DFT results

At the r2SCAN+D4 level, Bi2AlI5 in C2/m shows a magnetization M of 0.00 μB/atom. At the PBE level, LuTaCS in R3m shows a magnetization M of 0.00 μB/atom. At the r2SCAN+U level, MnTi6TeO16 in Cmm2 shows a magnetization M of 0.00 μB/atom. At the r2SCAN+rVV10 level, Tl2AuNbO4 in C2/m shows a magnetization M of 0.00 μB/atom.